At the DFT-HSE06 level, a Ca–Fe defect pair (Ca_Ga–Fe_Ga) in alpha-GaN (charge +1, spin 5/2, about Cs symmetry, nucleus: Ga with 4 N at 1.92 to 1.97 Å, 5.29 Å from the atom with the most spin) (remark: the ground state is unsure; the isotropic part lacks core polarization) shows an A_iso(⁶⁹Ga) of -19.0 MHz and an anisotropic part (A∥ − a_iso)/2 of the ⁶⁹Ga hyperfine interaction of 0.37 MHz.